1. a Ga dangling bond (backed by three N) near the interface of Si3N4 on GaN(1-100), 0.6 Å into the GaN from interface 1: HISS (remark: one site in one model; shallow levels aren't counted) equilibrium trap charge state with the Fermi level at E_v of GaN 1 e, thermodynamically stable charge state at E_F = E_CBM in GaN 0.00 e
2. interstitial O near the interface of SiO2 on GaN(1-100), 0.7 Å into the amorphous SiO2 from interface 1, bonded to 2 Ga + 1 Si at charge +2, bonded to 1 Ga + 1 Si at charge -2: TASK (remark: one site in one model; the same calculation in HSE06 missed its lab check) energy of the 0/-2 transition level relative to the valence-band edge of GaN 2.36 eV
3. orthorhombic RhSi (rhodium silicide) in Pnma, #62, interstitial niobium: RPBE on r²SCAN geometries (remark: not checked against measurements; it pushes an atom of Rh off its site) dissolution energy of Nb, referenced to bulk Nb 3.44 eV
4. 4H-silicon carbide in P6_3mc, #186, beryllium-for-silicon substitution complexed with a vanadium-for-silicon substitution, 4H polytype, charge -2, spin 1/2, on the hexagonal site of Si and the quasi-cubic site of Si, about Cs symmetry, nucleus: V with 4 C at 1.85 to 2.09 Å, part of the defect and with the most spin: r²SCAN on HSE06 geometries (remark: transition-metal guests' couplings missed their lab check; the orbital term is left out, and may be large) isotropic part of the ⁵¹V A tensor -32.7 MHz, dipolar ⁵¹V hyperfine coupling T (A∥ = a_iso + 2T) -81.6 MHz
5. monoclinic HfO2 in P21/c, Nb on Hf's site next to a vacancy of O, charge -3, spin 1, on the O site with 3 Hf at a mean 2.08 Å, about C1 symmetry, nucleus: O with 2 Hf at 1.98 to 2.05 Å and 1 Nb at 2.17 Å, 2.17 Å from the atom with the most spin: PBEsol on HSE06 geometries (remark: the ground state is unsure) Fermi contact hyperfine coupling a_iso of ¹⁷O 2.51 MHz, ¹⁷O dipolar hyperfine coupling T (A∥ = a_iso + 2T) 0.81 MHz, electric quadrupole interaction constant eQV_zz/h of O-17 -1.38 MHz, atomic spin population (Voronoi partitioning) 0.050 electrons
6. a-SiO2 with 4.1 surface OH sites per nm², etch step (*O)Si(OH)3 + H2O(g) + H2O(g) → *OH + H2O(g) + Si(OH)4(g) (H2O breaking the last Si-O back bond, with a second H2O as the proton's relay; once the site has reacted with 2 H2O), at the Si that starts bonded to O at 1.62, O at 1.63, O at 1.63 and O at 1.63 Å, whose 1.63 Å bond breaks, 1.45 nm² cell: HSE06-D3(BJ)//r²SCAN+rVV10 (remark: r2SCAN+rVV10 missed its lab check on barriers; one patch of a glass that a learned potential made; one site of one small amorphous model; the saddle may be that of another motion; the surface is metastable, as it has a lower form) reaction barrier measured from the adsorbed initial state 1.81 eV, TS energy relative to isolated reactants 0.42 eV, backward barrier from the surface-bound products 1.31 eV, effective barrier (largest energy rise from an earlier to a later state along the pathway, including desorption) 2.19 eV
7. the (21-31) twin boundary in hcp Zr: LAK + Landauer transport (remark: the same calculation in r2SCAN missed its lab check; may depend on the cell's size) resistance-area product 3.04 fΩ m², 1 − T̄ (T̄ = mean electron transmission probability) 59.2 %, Landauer conductance per unit area 0.1944 ×10¹⁵ S/m²
8. zinc-blende GaAs in F-43m, Be on Ga's site next to Se on As's site, charge 0, atom: Se with 1 Be at 2.39 Å and 3 Ga at 2.55 Å, part of the defect: HSE06 ΔSCF on r²SCAN geometries (remark: such values missed their lab check, which had only other elements; one k-point can split like atoms by about 0.3 eV) Se 3d binding energy minus that of selenium substituting for arsenic in charge state +1 -0.33 eV
9. bare Ir(111), ordered monolayer of the sulfonic acid C12H26O3S (R-SO3H → RSO3* + ½ H2, R = dodecyl), 5.24 molecules per nm², 1 per cell: rev-vdW-DF2 (remark: this kind of calculation missed its lab check; such tilts were far too large) chain tilt angle from the surface normal 25 degrees
10. amorphous Si3N4 surface carrying 4.3 × 10¹⁴ NH2/cm² and 4.3 × 10¹⁴ NH/cm², band of the bend of NH bonded to Hf and two Si (the higher in wavenumber of 2 such; one mode per cell) at the reacting site after the step N-H* + Hf(NMe2)4 → N-Hf(NMe2)3* + HNMe2, 1.2 nm² cell: rev-vdW-DF2 (remark: not checked against measurements; one small patch, and a learned potential made the glass; the product may have lower forms) absolute IR intensity A per cell (E-field perpendicular to the surface) 0.0 km/mol
11. Al(C2H5)3Cl* + RuCl(CO)3* → Al(C2H5)2Cl* + Ru(C2H5)Cl(CO)3* on RuAl(110) (Al/Ru termination): harmonic transition-state theory on optB88-vdW//rev-vdW-DF2 (remark: the same calculation in rev-vdW-DF2 missed its lab check on barriers; a ligand is bound by another atom than usual; a lower path, on which other bonds change too, may exist; the barrier may be far too high, as the path may not begin at the reactant's lowest pose; only an estimate, as no saddle converged) log10 k_b (s⁻¹ per site, unit coverages) at 300 °C -13.1
12. surface obtained by adding 8.4 O atoms per nm² to the bare (100) face of TiN, recoil ejection of N from the surface, kick along the outward normal to the N atom, which has 3 N-Ti bonds to the surface and lies 2.26 Å below the highest atom, 0.71 nm² cell at 0 K: RPBE on r²SCAN geometries (remark: not checked against measurements) unrelaxed removal energy of neutral N (all atoms fixed) 6.97 eV
13. W(110) with one threefold-site O atom per two top-layer W atoms (2×1 periodicity), O atom (bonded to 3 W of the surface; one of 2 alike) of reacted RuO4 (split into O2Ru (on W) and 2 × O (on W)), coverage 0.88 per nm²: r²SCAN ΔSCF on r²SCAN+rVV10 geometries (remark: not checked against measurements; other products may be lower) O 1s BE shift (after adding the work function of the surface without adsorbates, reference: O attached to Ru in RuO4 vapor) -4.06 eV, O 1s BE shift, initial-state part (adsorbate-free surface WF added, reference: O bonded to Ru in gas-phase RuO4) -1.23 eV, electronic relaxation part of the work-function-corrected oxygen 1s XPS shift vs. O attached to Ru in RuO4 vapour (Φ of the adsorbate-free surface added) -2.83 eV
14. monoclinic gallium oxide, sulfur-for-oxygen substitution, charge +3, spin 1/2, on the O site with 3 Ga at a mean 1.91 Å, about C1 symmetry, nucleus: Ga with 3 O at 1.78 to 1.81 Å and 1 S at 2.36 Å, 2.36 Å from the atom with the most spin: DD-PBE0 on HSE06 geometries (remark: this charge is never the stable one) nuclear quadrupole coupling constant (NQCC) of gallium-69 63.6 MHz, atomic spin population (Voronoi partitioning) -0.001 electrons
15. hexagonal MoP (molybdenum phosphide) in P-6m2, #187, fluorine interstitial migration: PBEsol on rescaled r²SCAN geometries (remark: not checked against measurements) activation barrier for 3D migration neglecting zero-point vibrational energy 2.22 eV, energy barrier to diffusion in 3D with zero-point vibrational energy from r2SCAN 2.20 eV
16. gaseous VCl3(OtBu), name: (tert-butoxo)trichlorovanadium: ωB97X-D3(BJ) highest Hirshfeld spin population among the chlorine atoms 0.04, Hirshfeld spin population on the tert-butoxide ligand -0.01
17. Au atom at the Cu/Ta2N coincidence interface with Cu(111) parallel to Ta-terminated trigonal Ta2N(0001), one solute atom per 0.72 nm², matched at 13:9 surface cells, rotated by 13.9°, Ta2N strained by -1.2% and -1.2%: PBEsol (remark: not checked against measurements; an idealized interface, with no sites tried inside the Ta2N) segregation energy at the most stable site, relative to a substitutional site in bulk Cu (negative = favorable segregation) -0.17 eV
18. the gas-phase protolysis MoF6 + CH3CH2OH → Mo(CH3CH2O)F5 + HF: ωB97M-V//ωB97X-D3(BJ) (remark: this method missed its lab check on activation energies) activation enthalpy at 298 K relative to the separated reactants on the singlet surface 37.1 kJ mol⁻¹
19. SiCl4* → SiCl3* + Cl* on tetragonal MoSi2(112), Si-terminated, 8.1 CO nm⁻² precoverage, 1.24 nm² cell: harmonic transition-state theory on RPBE//rev-vdW-DF2 (remark: the layer has a lower arrangement that the search missed; the surface itself rearranges; counts from the reactant's rearranged layer; the top may be too high, as its layer is in a higher form than the reactant's; may include a further rebuilding of the surface; may be too fast, as any rise to the separated fragments isn't counted) log10 γ (reaction probability per gas-phase collision with the surface, no blocking by the layer, 300 °C) -19.9
20. cubic CdMg3Te4 in P-43m, #215, beryllium-for-cadmium substitution, an ordered alloy, with the pure elements as reservoirs: r²SCAN+rVV10 with HSE06 band edges (remark: not checked against measurements) formation energy (E_F = E_g/2) 0.49 eV, stable charge state q at midgap E_F 0.00 e
21. protonolysis reaction PtF6(g) + H2O2(g) → Pt(OOH)F5(g) + HF(g): transition-state theory with Eckart tunneling on CCSD(T)//ωB97X-D3(BJ) (remark: the same calculation in ωB97M-V missed its lab check on rates; in ωB97M-V at 300 °C it's limited by collisions, so only an upper bound; overstated, as the saddle lies below the reactants; strong spin-orbit coupling is left out; its basis overbinds saddles with such heavy atoms, so the barrier is probably too low) log10 of the bimolecular rate constant in cm³/(molecule·s) at 100 °C (high-pressure limit) -9.4, log10 of the bimolecular rate constant in cm³/(molecule·s) at 200 °C (high-pressure limit) -9.3, log10 of the bimolecular rate constant in cm³/(molecule·s) at 300 °C (high-pressure limit) -9.3, log10 of the bimolecular rate constant in cm³/(molecule·s) at 400 °C (high-pressure limit) -9.3
22. monoclinic zirconia in P2_1/c, #14, gold-for-zirconium substitution, net spin 1 μB at charge +2 and 0 μB at charge +1, in a metastable form at charge +1: r²SCAN (remark: one charge would lose its carrier to a band; from an extrapolated curve; such values missed their lab check) E(q = +2, R_eq of q = +1) − E(q = +2, R_eq of q = +2) 0.73 eV, HR factor, q = +2, starting at the q = +1 geometry 19
23. an adlayer of CuCp on Al/Cu-terminated θ-CuAl2(101), 1.41 nm² cell: rev-vdW-DF2 work function of the adsorbate-covered surface at 4.3 per nm² 4.60 eV, mean Bader partial charge summed over each adsorbate, at 4.3 adsorbates per square nanometer -1.03 e
24. crystalline BAs (F-43m) containing 3.12 Be_B impurities per hundred B sites (1.1×10²¹ cm⁻³), periodic array of neutral dopants, at the undoped r2SCAN lattice, no spin-orbit coupling: r²SCAN (remark: the same calculation in HSE06 missed its lab check) calculated doping-induced band gap change between the host-like band edges -0.051 eV